First-principles data

With Stillinger-Weber (force field), we obtain for a sheet of MoSe2 (remark: without LO-TO splitting) a highest phonon wavenumber at q = 0 (without LO–TO splitting) of 403 cm^-1. Calculations on monoclinic MgGeSi2O7 [C2, monoclinic] with rigid-ion Morse (force field) yield a mean atomic volume of 10 Å3/atom. Calculations on PbZnSSe [P3m1] with PBE+U yield a mean atomic volume of 28 Å3/atom. With r2SCAN meta-GGA, we obtain for tetragonal BiLiOS [P4/nmm, tetragonal] (remark: doubtful) a hole effective mass (harmonic mean over directions) of 0.946 mₑ. Calculations on monoclinic Ge2Ga2Te5 [Cm, monoclinic] with PET-OMat-S (machine-learned potential) yield a mean atomic volume of 29 Å3/atom. Calculations on monoclinic Mg2ZnO3 [C2/m, monoclinic] ((001) biaxial strain, ε∥ = -3%, ε⊥ = 0) with rigid-ion Morse (force field) yield a strain energy per atom of 24.56 meV atom⁻¹ and an avg. in-plane stress (+ = tension) of -15.25 GPa. Calculations on rhombohedral CaCdSn2O6 [R3, rhombohedral] with DFT (PBE) yield a lattice constant a of 5.555 Å, a lattice constant c of 15.45 Å, a mass per unit volume of 5.863 g/cm3 and a mean distance to the closest neighbouring atom of 2.123 Å. With DFT (PBE), we obtain for EuO [Fm-3m] (+1% uniaxial strain along [111]) an avg. Fermi velocity vF of 1.352 10⁵ m/s, a maximum local spin moment of 6.574 μB, a strain energy per atom of 0.551 meV atom⁻¹ and an applied uniaxial stress (σ > 0 for tension) of 1.408 GPa. As measured, unstrained EuO (rock salt, Fm-3m) has an ordered moment of 6.9 μB (for Eu). With DFT (PBE), we obtain for Mg5ZnO6 [P31m] a calculated energy band gap of 2.9 eV. With r2SCAN meta-GGA, we obtain for rhombohedral SnGe5N8 [R-3m, rhombohedral] ((11-20) biaxial strain, ε∥ = -2.4%, ε⊥ = 0) a mean distance to the closest neighbouring atom of 1.905 Å, a shortest Ge nearest-neighbour distance of 1.849 Å and a maximum first-shell Ge–neighbour separation r_max of 2.015 Å. Calculations on monoclinic In5GaAl2P6Sb2 [Pm, monoclinic] with DFT-LDA (remark: doubtful: it includes the strain energy of another functional's geometry) yield a formation energy per atom of -0.2 eV per atom. Calculations on a sheet of LiVI4 with DFT (PBE) (remark: not the ground state) yield an electron work function of 5.3 eV.